First-principles data

[DFT (LDA)] Ga4In2Te5Se, neutral vacant Te site (site 5 of 5) in a sheet, 36 atoms/cell (remark: doubtful): electron affinity = 4.08 eV
[DFT (LDA)] (100)-oriented Pb2AlTi5 surface (I4/mcm), 10.6 Å thick layer (remark: doubtful: it includes the strain energy of another functional's geometry): surface energy = 1.76 J/m2
[PET-MAD-S 1.6+D3(BJ) (machine-learned potential)] Bi2Sb2S3Te3 (P2/m): shear modulus (Hill average) = 11.74 GPa, Young's modulus (Hill average) = 31.17 GPa, Poisson's ratio (Hill average) = 0.328
[DFT-r2SCAN] θ-tantalum(III) nitride (P-6m2), B dopant on a N site, 1 out of 18: substitution energy = 3.29 eV
[sX-LDA] (111)-oriented α′-InAg3 surface (Pm-3m), 9.6 Å thick layer: theoretical band gap = 0.00 eV
[DFT-PBEsol] TiPtAu (I4mm), (110) surface, 7.1 Å film: surface energy = 1.63 J/m2
[MACE-MPA-0 (machine-learned potential)] Mn2Pd4MgBi (C2/m): volume = 16.9 Å³/atom
[DFT-r2SCAN] NiAs-type SnPt, Mn dopant on a Pt site, 6.25% Mn substitution: lattice constant a = 4.142 Å, lattice constant c = 5.472 Å, mean distance from the doped site to its 8 nearest neighbours = 2.754 Å, change in volume per atom = 0.198 %
[DFT-PBEsol] Ca2SrAs2P (Amm2): volume = 26.3 Å³/atom
[DFT-PBEsol] (110)-oriented GaCoMn surface (I4mm), 8.3 Å thick layer: density of states within about 0.2 eV of the Fermi level = 0.491 states/eV per atom, spin polarisation near the Fermi level = 40.14 %, largest spin moment on one atom = 3.276 μB
[DFT (LDA)] ScYGe2O7 (C2), neutral vacant O site (site 2 of 4), 33 atoms/cell: theoretical widest gap near the Fermi level = 3.099 eV, theoretical gap between filled and empty levels = 3.099 eV
[BLYP] AgIrRu6 (P4/mmm), neutral vacant Ir site, 32 atoms/cell: density of states within about 0.4 eV of the Fermi level = 1.361 states/eV per atom
[optB88-vdW] AlCoMn2 (F-43m), Au dopant on an Al site, 1 out of 8 (remark: doubtful: the moment doesn't fit the electron count, so bands are partly filled on this k-mesh): theoretical gap between filled and empty levels = 0.000 eV
[HSE06+D3(BJ)] ZrSnSe4 (Pmn21), Ti substituting for Zr, 1 in 4: theoretical gap between filled and empty levels = 0.102 eV
[DFT-PBEsol] Al4Ni3Co (P4/mmm), Fe dopant on a Co site, 1 out of 8: substitution energy = 0.30 eV
[DFT-r2SCAN] (100)-oriented La7Sr surface (Immm), 7.4 Å thick layer: surface energy = 0.74 J/m2